1. Ga4Al2PBi2Sb3 (space group P1): r²SCAN E_mix (ref. Ga4Al2PSb5 and Ga4Al2PBi5, both R3) 2.060 meV per atom